Simulation summary

Compound  Case  Functional  Remark  Result
H-passivated 4H-SiC(000$\bar{1}$), one H per surface C, after H→I exchange of 6.1 atoms per nm²  reaction H(surface) + 1/2 I2(g) → I(surface) + 1/2 H2(g), 0.98 nm² cell  HSE06//r²SCAN+rVV10  r2SCAN+rVV10 missed its lab check on metals; on the hexagonally stacked one of this polytype's two terraces  mean reaction energy between zero coverage and this coverage 1.06 eV
S/Rh(111) with 4.0 S atoms nm⁻² adsorbed on the originally clean surface  reaction 1/2 S2(g) → S(surface), 0.75 nm² cell  RPBE//r²SCAN+rVV10  r2SCAN+rVV10 missed its lab check; r2SCAN+rVV10's magnetism here may be an artefact  mean reaction energy between zero coverage and this coverage -2.52 eV; average ΔE of reaction over the coverage range from 1.3 per nm² to the present coverage -2.47 eV
I/Ru(10$\bar{1}$0) with 13.1 I atoms nm⁻² adsorbed on the originally clean surface  reaction 1/2 I2(g) → I(surface), 0.92 nm² cell  RPBE//r²SCAN+rVV10  r2SCAN+rVV10 missed its lab check; a rebuilt layer, which a real surface needn't reach; its electronic state is in doubt; r2SCAN+rVV10's magnetism here may be an artefact  mean reaction energy between zero coverage and this coverage -0.60 eV; average ΔE of reaction over the coverage range from 8.7 per nm² to the present coverage 0.63 eV
rearranged bare C54-TiSi$_{2}$(001) carrying 5.1 adsorbed N per nm²  reaction N(g) → N(surface), 1.57 nm² cell  r²SCAN+rVV10  not checked against measurements; a rebuilt layer, which a real surface needn't reach  mean reaction energy between zero coverage and this coverage -6.49 eV
Cl/Ta(110) with 4.3 Cl atoms nm⁻² adsorbed on the originally clean surface  reaction 1/2 Cl2(g) → Cl(surface), 0.92 nm² cell  rev-vdW-DF2//r²SCAN+rVV10  r2SCAN+rVV10 missed its lab check  mean reaction energy between zero coverage and this coverage -3.35 eV; average ΔE of reaction over the coverage range from 3.3 per nm² to the present coverage -3.16 eV
bare TiO$_{2}$-terminated tetragonal SrTiO$_{3}$(001) after adsorption of 2.5 HBr per nm²  reaction HBr(g) → HBr(surface, split or whole), 1.21 nm² cell  rev-vdW-DF2//r²SCAN+rVV10  not checked against measurements; a rebuilt layer, which a real surface needn't reach  mean reaction energy between zero coverage and this coverage -1.69 eV; average ΔE of reaction over the coverage range from 0.8 per nm² to the present coverage -1.64 eV
pristine p(2×2)-reconstructed Si$_{0.5}$Ge$_{0.5}$(100) slab with tilted dimers after O adsorption at 1.6 per nm²  reaction O(g) → O(surface), 1.23 nm² cell  HSE06//r²SCAN+rVV10  r2SCAN+rVV10 missed its lab check on metals; a rebuilt layer, which a real surface needn't reach; one random arrangement of the alloy  mean reaction energy between zero coverage and this coverage -6.41 eV
hexagonal La$_{2}$O$_{3}$(0001), originally bare, with an adsorbed HBr density of 11.6 nm⁻²  reaction HBr(g) → HBr(surface, split or whole), 1.20 nm² cell  RPBE//r²SCAN+rVV10  not checked against measurements; a rebuilt layer, which a real surface needn't reach  mean reaction energy between zero coverage and this coverage -1.53 eV; average ΔE of reaction over the coverage range from 7.5 per nm² to the present coverage -1.43 eV